crystal & space group & method & barrier to sliding [meV/Å²] & barrier to sliding, at the harder gap if there are two [meV/Å²] \\
\hline
Te$_{7}$O$_{12}$F$_{4}$ & C2 & r2SCAN+rVV10 & 11.05 & 11.05 \\
NbOI2 & C2 & r2SCAN+D4 & 3.17 & 3.17 \\
ScTeI & Pmmn & vdW-DF3-opt2 & 5.56 & 5.56 \\
YHI & R-3m & r2SCAN+rVV10 & 1.02 & 1.02 \\